{"formula": "orthorhombic NbInBa₂O₆", "sg": "Amm2", "xc": "revPBE", "remark": "doubtful", "mh* (harmonic average over directions) [m_0]": 0.672}
{"formula": "trigonal AlScYN₃", "sg": "P3m1", "xc": "PW91", "mh* (harmonic average over directions) [m_0]": 0.426}